With DFT-PBEsol, we obtain for Ru2Sn3Pb [Fmm2] a longitudinal wave velocity of the polycrystalline aggregate of 4.437 km/s, a transverse wave speed c_T in a polycrystalline solid of 2.418 km/s and an elastic-constant Debye temperature T_D of 297.1 K.

Calculations on a substitutional zinc impurity at the silver site (Zn_{Ag}) in CuAgSrSi2 [I-4m2] (1 out of 5) with DFT-r2SCAN yield an electronic density of states near the Fermi level (within about 0.4 eV) of 0.294 states/eV per atom.

With DFT-r2SCAN, we obtain for a neutral tungsten vacancy (Vac_{W}) (14-fold site) in W3V4 [I4/mmm] (calculated in a cell of 35 atoms) a mean outward displacement of first-shell atoms from the defect site of -0.033 Å and a maximum atomic displacement in the host lattice of 0.072 Å.

Calculations on TlKSe3 [Cmc2_1] with PET-MAD-S 1.6+D3(BJ) (machine-learned potential) yield a cell volume per atom of 29.1 Å^3/atom.

Calculations on a neutral aluminum antisite on the sodium site (Al_{Na}) in a sheet of AlNaP2Se6 (calculated in a cell of 40 atoms) with DFT-r2SCAN yield a VBM depth below vacuum of 4.26 eV.

Calculations on the Ag2RhZr (100) surface [I4/mmm] (d_slab = 3.8 Å) with SG4 yield a surface energy σ of 1.82 J m⁻².

With DFT-PBEsol, we obtain for the (100) surface of Ni7Cu3 [C2/m] (12.3 Å film) a magnetic moment per atom of 0.35 μB/atom.

Calculations on CuInS2 [Pnma] with DFT-HSE06 yield a unit-cell edge length a of 12.90 Å, a lattice constant b of 3.839 Å, a c-axis length of 6.323 Å, a density ρ of 5.143 g/cm3, an average nearest-neighbor distance ⟨d_NN⟩ of 2.319 Å and a minimum interatomic distance of 2.217 Å. As measured, CuInS2 (chalcopyrite, I-42d) has a density of 4.75 g/cm³.

Calculations on Al7Co2Fe2 [C2/m] with PET-OMat-S (machine-learned potential) yield a cell volume per atom of 13.3 Å^3/atom.

Calculations on a substitutional germanium impurity at the niobium site (Ge_{Nb}) in cubic perovskite NbBaO3 (12.5% Ge doping) with DFT-r2SCAN yield a unit-cell edge length a of 4.079 Å, an average of the 6 shortest interatomic distances from the doping site of 1.946 Å and an atomic volume change ΔΩ/Ω_0 of -1.546 %.

Calculations on Ag substituting for Sr in SrV2O6 [C2/m] (1 in 6) with DFT-r2SCAN yield a net spin magnetization integrated over the cell of 1 μ_B and a maximum site-projected spin moment of 0.428 μ_B.

With DFT-r2SCAN, we obtain for Zn2Pd3O8 [C2/m] (remark: doubtful) a m_e* of 1.10 m0.